{"formula": "tetragonal Cs9ScO4", "sg": "I4/mcm", "xc": "r2SCAN+rVV10", "D_calc [g cm⁻³]": 2.79}
{"formula": "tetragonal La5RhZn4", "sg": "P4/mmm", "xc": "r2SCAN", "D_calc [g cm⁻³]": 6.84}